DFT results

crystal  symmetry  functional  remark  ΔEf [eV per atom]
In10P8SbAs  Pm, no. 6  LDA  doubtful: it includes the strain energy of another functional's geometry  -0.16